Calculated properties

Mo3Si (Pm-3n), Br in an interstitial position, most stable site, Br next to 1 Si and 3 Mo, host Si displaced off the lattice sites, Br taken from HBr with release of H2 by RPBE on rescaled r²SCAN geometries (remark: not checked against measurements; the small cell strains the interstitial, raising its energy) => solution energy (without zero-point energy) 10.25 eV, solution energy (with zero-point energy from r2SCAN) 10.27 eV
F/ZrN(100) with 7.2 F atoms nm⁻² adsorbed on the originally clean surface, removal of one surface atom as NF3(g), 0.84 nm² cell by rev-vdW-DF2//r²SCAN+rVV10 (remark: not checked against measurements; an upper bound) => removal energy (at the easiest site found, with any ligands taken from the surface) 15.03 eV
hydroxylated wurtzite ZnO(0001) surface with 5.6 OH per nm² in bridge sites, surface Zn atom (bonded to 4 O, and to N of the adsorbate; 1.1 Å below the adsorbate-free surface's top heavy atom) beside the adsorbed product of the step O-H* + Sn(iPr)(NMe2)3 → O-Sn(iPr)(NMe2)2* + HNMe2, coverage 0.92 per nm² by PBEsol ΔSCF on r²SCAN+rVV10 geometries (remark: its lab check passed, but had no case like this; the slab has an unscreened polarization field; the slab's own field lowers the top's lines by roughly 0.2 eV against the substrate's; the product may have lower forms) => core-level Zn 2p3/2 binding-energy shift (relative to the substrate's own line) -0.17 eV
surface reaction SiH2Cl2_ads → SiH2Cl_ads + Cl_ads on single-crystal Rh(100) by RPBE//rev-vdW-DF2 (remark: it probably has a faster way to split; no saddle was found on the path; a reactant or product has no intact minimum; further bonds break past the saddle) => energy of the proposed path's top relative to the gas-phase reactant 0.39 eV
amorphous 1:1:4 indium-gallium-zinc oxide, O atom (of a hydroxyl; neighbours Zn at 2.07 Å (which has 5 O), In at 2.25 Å (4 O), In at 2.27 Å (6 O); H at 0.984 Å; 0.98 Å from the defect) at an O vacancy holding two H (charge +2; as one H on metal and a hydroxyl; the missing O was bonded to 2 In and 2 Zn; nearest metals In at 1.9 Å, Zn at 2.1 Å, Zn at 2.2 Å, Ga at 3.1 Å and In at 3.2 Å) by HSE06 on r²SCAN geometries (remark: such values missed their lab check; a learned potential made the glass) => quadrupole coupling C_Q of ¹⁷O -4.59 MHz, field-gradient asymmetry η 0.65
adsorbate-free Ir(111) surface, ordered monolayer of the phosphonic acid C11H25O3P (R-PO(OH)2 → RPO3H* + ½ H2, R = undecyl), 3.93 molecules per nm², 1 per cell by BEEF-vdW on rev-vdW-DF2 geometries (remark: not checked against measurements) => work function of the uncoated surface 5.71 eV
a-SiO2 on a-InGaZnO4 (model 2), Zn atom (bonded to 4 O at 1.97 to 2.18 Å; 4.5 Å from the defect's centre; 0.9 Å into the amorphous InGaZnO4 from the interface) at an O vacancy with 2 N in place of 2 O beside it (charge +6; 4.0 Å into the amorphous InGaZnO4 from the interface) in a stack by HSE06 ΔSCF (remark: atoms' shifts narrowly missed their lab check; one small model of the interface; includes a wider rearrangement of the stack; an unsure alignment; atoms move off their sites; the defect has rebonded away from its first site) => core-level Zn 2p binding-energy shift (relative to the same atom without the defect) 1.76 eV
tetragonal (P42/nmc) HfO2 with Mg on 6.25% of the cation sites and Mo on 6.25% of the cation sites, stress-free, one quasi-random Hf28Mg2Mo2O64 cell by r²SCAN+rVV10 (remark: the tetragonal cell is distorted, and is tetragonal only on average) => mean Bader charge of Mg 1.78 e, mean Bader charge of Hf 2.73 e, mean Bader charge of Mo 2.83 e, mean Bader charge of O -1.34 e
AlN (P63mc), C_Al at an a-type edge threading dislocation, Burgers vector 1/3⟨11-20⟩, line along [0001], glide plane (1-100), core structure: 4 ring, one defect per 10.0 Å of line by HSE06 on r²SCAN geometries (remark: not checked against measurements) => most stable charge state (at the core, Fermi level at mid-gap) 1 e, most stable charge state (in the bulk, Fermi level at mid-gap) 1 e, transition level above the bulk valence band (+1/0, at the core) 3.54 eV, transition level above the bulk valence band (+1/0, in the bulk) 3.95 eV, transition level above the bulk valence band (0/-1, in the bulk) 3.99 eV
baddeleyite (ZrO2), C-for-O substitution, threefold O site, charge -2, no free-carrier scattering, 1e20 defects/cm³, averaged over directions by PBEsol (partly with r²SCAN force constants) + T-matrix and Boltzmann transport (remark: the same calculation in r2SCAN missed its lab check on dopants that give free carriers; the defect's scattering is probably a little low; the host's anharmonic force constants fit less well than usual) => lattice thermal conductivity at 300 K (free paths limited by boundaries to 20 nm) 4.67 W/(m K), lattice thermal conductivity at 300 K (free paths limited by boundaries to 100 nm) 6.66 W/(m K), lattice thermal conductivity at 300 K (free paths limited by boundaries to 1000 nm) 8.65 W/(m K)
aqueous cleavage of the Si-Si bond of SiH(OH)-SiH2 in the ring SiH(OH)(SiH2)5 (a cluster model of amorphous silicon) by water, 3 further explicit waters, in pure water, direct path with no adduct by LC-ωPBE-D3(BJ)/SMD//B3LYP-D4 (remark: this method missed its lab check; the change with temperature is unreliable) => log10 of the Eyring rate per bond in s⁻¹ (80 °C, in pure water) -4.4, log10 of the Eyring rate per bond in s⁻¹ (160 °C, in pure water) -2.9
gas-phase ligand exchange SiH2I2 + Al(N(CH3)2)3 → SiHI2N(CH3)2 + AlH(N(CH3)2)2 by ωB97X-D3(BJ) => Si-H distance (reacting bond in the first reactant) 1.48 Å, Si-H Mayer bond order (reacting bond in the first reactant) 0.94, Hirshfeld charge on the Si in the first reactant 0.24 e, Al-N distance (reacting bond in the second reactant) 1.78 Å, Al-N Mayer bond order (reacting bond in the second reactant) 1.11, Hirshfeld charge on the Al in the second reactant 0.58 e
Br-terminated Si(111), reaction H(g) + Br* → HBr(g) (abstraction by a radical) at a surface Si atom, 1.15 nm² cell by rev-vdW-DF2//r²SCAN+rVV10 (remark: not checked against measurements; its electronic state is in doubt) => adsorption energy before reaction (negative if bound) -0.67 eV
Sb_1 on Re(0001) by transition-state theory on RPBE with r²SCAN+rVV10's prefactor (remark: the same calculation in r2SCAN+rVV10 missed its lab check on barriers) => rate per path of hopping in the easiest direction (25 °C) 1.4e+10 s⁻¹, rate per path of hopping in the easiest direction (100 °C) 3.5e+10 s⁻¹
amorphous In-Ga-Zn oxide (In:Ga:Zn = 1:1:2), Ga atom (bonded to 4 O at 1.80 to 1.90 Å), defect-free, quenched sample 7 by HSE06 on r²SCAN geometries (remark: such values missed their lab check; a learned potential made the glass; the sign means little, as η is near 1) => quadrupole coupling C_Q of ⁷¹Ga 14.5 MHz
reaction SiH3CH3* → CH3* + SiH3* on Ni-terminated δ-Ni2Si(100) (axes b < a < c) precovered with 2.9 PF3 per nm², 1.05 nm² cell by rev-vdW-DF2 (remark: this method missed its lab check on clean surfaces' barriers; the barrier may be too high, as the path starts above the reactants' lowest state; the layer rearranges into a higher form than its reference, and a lower one may exist; the clean surface's value is doubtful) => energy of the transition state less that on the clean surface, both relative to the gas 0.49 eV
Al2O3 (amorphous) on In2O3(001) (bixbyite), O vacancy (charge +2; 1.9 Å into the amorphous Al2O3 from the interface; nearest its centre are O at 1.9 Å, Al at 1.9 Å and O at 2.1 Å) in a stack by PBEsol on HSE06 geometries (remark: atoms' shifts narrowly missed their lab check; one small model of the interface; includes a wider rearrangement of the stack) => initial-state Al 2p binding-energy shift caused by the defect (one atom 2.7 Å from the defect's centre) 0.32 eV, initial-state O 1s binding-energy shift caused by the defect (one atom 2.8 Å from the defect's centre) 0.20 eV, initial-state O 1s binding-energy shift caused by the defect (one atom 2.9 Å from the defect's centre) -1.33 eV, initial-state O 1s binding-energy shift caused by the defect (one atom 3.1 Å from the defect's centre) 0.51 eV, initial-state O 1s binding-energy shift caused by the defect (one atom 3.2 Å from the defect's centre, the lower in value of 2 sorts there) 1.03 eV, initial-state O 1s binding-energy shift caused by the defect (one atom 3.2 Å from the defect's centre, the higher in value of 2 sorts there) 1.12 eV
6-cation-layer free-standing (100) slab of α-PbO2-structured GeO2 (Pbcn), indexed on a 4.3 × 5.3 × 4.8 Å cell, with 1 H2O taken up on each face per 25 Å² cell by LDA on r²SCAN+rVV10 geometries (remark: not checked against measurements; sensitive to the arrangement of H) => magnitude of the difference between its faces' vacuum levels 0.00 eV
amorphous ternary oxide containing gallium and zinc in a mole ratio of 5 to 1, H on metal at interstitial H (charge -1) by HSE06 on r²SCAN geometries (remark: such values missed their lab check, which had only other elements; a learned potential made the glass; some sites include a lasting rearrangement of the glass; most sites probably have a lower form) => size of the quadrupole coupling C_Q of ²H (mean over the 13 sites where it's bonded to 1 Ga and 1 Zn) 0.072 MHz
NbSi2 (P6222), Cd migration by the interstitial mechanism by PBEsol on r²SCAN geometries (remark: not checked against measurements) => migration barrier (along [001]) 1.10 eV, migration barrier (in all three dimensions) 1.13 eV, solution energy at the highest saddle (against bulk Cd) 6.44 eV
monoclinic HfO2 (P21/c), Mg on Hf's site next to W on Hf's site, charge 0, atom: O with 1 W at 1.82 Å, 1 Hf at 2.16 Å and 1 Mg at 2.38 Å, 1.8 Å from the defect by HSE06 ΔSCF on r²SCAN geometries (remark: such values missed their lab check) => core-level O 1s binding-energy shift (relative to the same site in the perfect crystal) 0.69 eV, core-level O 1s binding-energy shift (relative to the mean over O's sites in the perfect crystal) 0.43 eV
O vacancy in the vicinity of the a-SiO2/a-HfO2 interface, 1.3 Å into the amorphous HfO2 from interface 2, total charge +1, reaction: H in the O vacancy → the vacancy + H on a nearby anion by r²SCAN (remark: one path at one site in one model; not checked against measurements) => forward barrier 2.94 eV, reverse barrier 0.19 eV, reaction energy (final less initial state) 2.75 eV
gaseous AlMe(NMe2)2, name: bis(dimethylamido)(methyl)aluminium by CCSD(T)//ωB97X-D3(BJ) (remark: not checked against measurements; the ion is at best metastable) => adiabatic electron affinity -0.22 eV, anion vertical detachment energy 0.66 eV
surface reaction H2(ad) → 2 H(ad) on Mo(110) with coadsorbed PF3 (3.6 nm⁻²), 1.12 nm² cell by rev-vdW-DF2 (remark: this method missed its lab check on clean surfaces' barriers) => reverse activation barrier from the separately adsorbed products 1.04 eV
Si-Si bond of the SiGe cluster model SiF3-Si(SiH3)2GeH3 undergoing oxidation by HO2⁻ in aqueous solution, 3 further explicit waters, etchant at 1 mol/L, multistep oxidation by ωB97M-V/C-PCM//B3LYP-D4 (remark: this method missed its lab check; no saddle was found, so a constrained structure stands in for it) => Gibbs energy of the first transition state relative to the separated reactants (Si-O forms, 25 °C) 23.4 kJ/mol
Si on Se's site in free-standing monolayer 1T-HfSe2 by HSE06 (remark: such sites, shapes and spins missed their lab check) => net spin moment (charge -2) 0.0 μB, distance from the Si atom to its nearest neighbour, Hf (charge -2) 2.55 Å, Bader charge of the Si atom (charge -2) -1.18 e
NbN (P-6m2), Ag-for-Nb substitution, rich limits set by the pure elements or spontaneous vacancies, ignoring other compounds by r²SCAN (remark: not checked against measurements) => solution energy (Nb-rich, Ag from bulk Ag) 5.14 eV, solution energy (N-rich, Ag from bulk Ag) 2.49 eV
Si–N bond cleavage by aqueous HF2⁻ in the silicon nitride cluster model Si(NH2)2(OH)-NHSiH3, 4 further explicit waters, etchant at 1 mol/L, associative path by PBE0-D3(BJ)/SMD//B3LYP-D4 (remark: this method missed its lab check; in ωB97M-V/SMD it lies below a neighboring minimum, so is no barrier from that side) => Gibbs energy of the third transition state relative to the separated reactants (H transfer, 25 °C) 23.4 kJ/mol, Gibbs energy of the fourth transition state relative to the separated reactants (Si-N breaks, 25 °C) 10.1 kJ/mol
aqueous equilibrium [Ag(C2H3O2)(H2O)2] + C2H3O2⁻ ⇌ [Ag(C2H3O2)2]⁻ + 2 H2O, ligand, in any protonation state: acetate by ωB97M-V/SMD//B3LYP-D4 with no outer waters (remark: this method missed its lab check; the method's mean absolute error on like measurements is 9.3 log units) => log10 of the binding constant at 25 °C 5.1, standard Gibbs energy of reaction at 25 °C -29.3 kJ/mol
HfZrO4 (Pc), complex formed by a C-for-O substitution and a Ga-for-Hf substitution, polar orthorhombic phase, Hf and Zr in alternate (001) planes, charge 0, spin 1/2, on the O site with 2 Hf and 1 Zr at a mean 2.11 Å, about C1 symmetry, nucleus: Zr with 7 O at 2.08 to 2.24 Å, 3.1 Å from the atom with the most spin by PBEsol on HSE06 geometries (remark: this charge is never the stable one; the isotropic part is numerically unsure by about 3 MHz; the isotropic part lacks core polarization) => isotropic ⁹¹Zr hyperfine coupling a -16.7 MHz
GaN(0001) with three F for every four top Ga atoms and adsorbed O2, coverage 0.95 per nm², intact by r²SCAN+rVV10 (remark: the slab has an unscreened polarization field) => net Bader charge on the adsorbate 0.01 e, vacuum level shift on adsorption -0.55 eV, magnitude of the adsorbate's Hirshfeld spin moment 1.93 μB
hexagonal AlN (P63mc) with Y substituting for 2.78% of the Al atoms (1.3×10²¹ cm⁻³), periodic array of neutral dopants, at the undoped r2SCAN lattice, no spin-orbit coupling by HSE06 on r²SCAN geometries (remark: not checked against measurements; other states lie between the host-like edges) => computed gap between the doped cell's filled and empty bands (at the sampled k-points) 5.501 eV